First-principles data

Calculations on V_O near the a-SiO$_{2}$/a-InGaZnO$_{4}$ interface, model 2 (at a depth of 1.2 Å in amorphous InGaZnO$_{4}$ from interface 1, with 1 In and 2 Zn nearest neighbors) with HISS (remark: one site in one model; shallow levels aren't counted; the defect moves or rebonds away from this site; a nearby site is lower; a lower structure may be missing) yield a stable charge state q at E$_{F}$ = E$_{V}$ (amorphous InGaZnO$_{4}$) of 2 e and a stable defect charge for the Fermi level at the bottom of the conduction band of amorphous InGaZnO$_{4}$ of 0.00 e.

With TASK, we obtain for V_O+NH near the interface of amorphous Al$_{2}$O$_{3}$ on amorphous InGaZnO$_{4}$ (distance from interface 2 into the amorphous InGaZnO$_{4}$: 0.7 Å) (remark: one site in one model; shallow levels aren't counted; the passivant doesn't stay bonded at the defect; includes a wider rearrangement of the stack) a stable charge state q at E$_{F}$ = E$_{V}$ (amorphous InGaZnO$_{4}$) of 2 e and a stable defect charge for the Fermi level at the bottom of the conduction band of amorphous InGaZnO$_{4}$ of 0.00 e.